Calculated properties

HfSnSe<sub>4</sub> in P-3m1, +1% biaxial strain in the (0001) plane | rev-vdW-DF2 | theoretical energy gap: 0.28 eV
Nb3C in Cmcm | r²SCAN | mean atomic volume: 14.5 Å3/atom
LaTlSe<sub>2</sub> in R-3m | PET-OMat-S (machine-learned potential) | mean atomic volume: 32.7 Å3/atom
Ba2SnTiO6 in P4/mmm, started as P4/mmm | SCAN | formation energy from the elements: -3.00 eV atom⁻¹
Hf<sub>4</sub>ZrTiS<sub>2</sub>Se<sub>10</sub> in P1, +1% biaxial strain in the (001) plane | r2SCAN+D3(BJ) | mean atomic volume: 24.6 Å3/atom
Ni<sub>2</sub>CuAuSe<sub>8</sub> in C2/m, on the lattice of Ni2CuAuTe8 | vdW-DF-C09 | DOS within ~0.4 eV of E<sub>F</sub>: 0.535 states/eV per atom
FeCo10Ni in Pmm2, at 10 GPa | HSE | theoretical energy gap: 0.00 eV
KU<sub>2</sub>Se<sub>6</sub> in Immm | HSE | theoretical energy gap: 0.00 eV
SrB2S4 in Cccm | PBEsol+D3 | formation energy from the elements: -1.09 eV atom⁻¹
TaNbO<sub>5</sub> in Pm, +0.8% biaxial strain in the (001) plane | HSE | theoretical energy gap: 2.92 eV
ScInN<sub>2</sub> in P3m1 | SevenNet-l3i5 (machine-learned potential) | formation energy from the elements: -0.81 eV atom⁻¹
BiVCl<sub>6</sub> in R-3, -1% uniaxial strain along [0001] | GGA-PBEsol | net magnetization: 0.25 Bohr magnetons per atom
K3In2Br5 in I4/mmm | MS0 (remark: doubtful: it includes the strain energy of another functional's geometry) | formation energy from the elements: -1.44 eV atom⁻¹
GeSiC<sub>2</sub> in R3m | HSE | theoretical energy gap: 0.00 eV
MnPtS<sub>4</sub> in C2/m | PBEsol+DMFT | largest screened d-shell local moment in the paramagnetic phase: 3.271 μ_B | largest instantaneous d-electron local moment: 3.491 μ_B
B2 MnPd in Pm-3m, -3% biaxial strain in the (111) plane | PBEsol+DMFT (remark: not the ground state) | theoretical energy gap: 0.00 eV; vs experimental value: unstrained MnPd (P4/mmm): band gap = 0 eV (metallic, no gap)